DFT results

* MgHf12In3 (P4/mmm), neutral In antisite on the Hf site (site 2 of 5), 32-atom host supercell, chemical potentials taken from the elemental phases: DFT-PBEsol formation energy 0.0 eV